Simulation summary

clean GaN(10-10), neutral O atom on N's site, 1.32 nm² cell
functional: RPBE//r2SCAN+rVV10
remark: r2SCAN+rVV10 missed its lab check; the dopant has lost some of that site's bonds; the reference has a trapped carrier, so it depends on that one's depth
ΔE_seg(L6→L3), negative for favourable segregation: -0.61 eV